* bare monoclinic ZrO2(-111), ordered monolayer of the sulfonic acid C10H5F17O3S (R-SO3H → RSO3* + H*, R = 1H,1H,2H,2H-perfluorodecyl, H* on a surface anion): r2SCAN+rVV10 on rev-vdW-DF2 geometries (remark: this kind of calculation missed its lab check) energetically most favourable coverage on a per-molecule basis, of 2.25 and 3.38 2.25 molecules/nm²
* uncoated rutile-phase TiO$_2$(110), ordered monolayer of the phosphonic acid C10H6F17O3P (R-PO(OH)2 → RPO3H* + H*, R = 1H,1H,2H,2H-perfluorodecyl, H* on a surface anion): rev-vdW-DF2 (remark: this kind of calculation missed its lab check; sensitive to the slab's thickness) most stable coverage by energy per molecule (among 2.09, 2.61 and 3.49) 2.09 molecules/nm²
* bare ZrN(100) surface, ordered monolayer of the thiol C8H18S (R-SH → RS* + ½ H2, R = octyl): BEEF-vdW on rev-vdW-DF2 geometries (remark: this kind of calculation missed its lab check) most stable coverage by energy per molecule (among 3.18, 3.82 and 4.77) 4.77 molecules/nm²
* Ru(0001) (clean surface), ordered monolayer of the carboxylic acid C12H25NO2 (R-COOH → RCOO* + ½ H2, R = 11-aminoundecyl): rev-vdW-DF2 (remark: this kind of calculation missed its lab check) most stable coverage by energy per molecule (among 3.97, 4.54 and 5.29) 3.97 molecules/nm²
* bare GaN(10-10), ordered monolayer of the carboxylic acid C9H18O2 (R-COOH → RCOO* + H*, R = octyl, H* on a surface anion): r2SCAN+rVV10 on rev-vdW-DF2 geometries (remark: this kind of calculation missed its lab check) most stable coverage by energy per molecule (among 2.43, 3.04 and 4.06) 3.04 molecules/nm²